[r2SCAN meta-GGA] V_O + N near the Al2O3/In0.5Ga0.5As(001) interface with cation termination, 0.1 Å into the In0.5Ga0.5As from interface 1, the upper cation-terminated (001) face of In0.5Ga0.5As against Al2O3 (remark: one site in one model; a metastable level in HSE06; includes a wider rearrangement of the stack; the same calculation in HSE06 missed its lab check): transition level above valence band of In0.5Ga0.5As (0/-1) = 0.11 eV